[DFT-r2SCAN] silicon, complex formed by a substitutional germanium dopant and a substitutional indium dopant, charge -1 (remark: such values missed their lab check; one k-point can split like atoms by about 0.3 eV; the frozen core may make Si's shifts 10 to 20% too large): mean initial-state Si 2p binding energy shift of 3 atoms at 3.0 Å from the defect centre, relative to the pristine crystal = -0.29 eV, mean initial-state Si 2p binding energy shift of 3 atoms at 3.2 Å from the defect centre, relative to the pristine crystal = -0.77 eV, mean initial-state Si 2p binding energy shift of 4 atoms at 4.0 Å from the defect centre, relative to the pristine crystal = -0.23 eV, mean initial-state Si 2p binding energy shift of 3 atoms at 4.1 Å from the defect centre, relative to the pristine crystal = -0.32 eV, mean initial-state Si 2p binding energy shift of 6 atoms at 4.9 Å from the defect centre, relative to the pristine crystal = -0.29 eV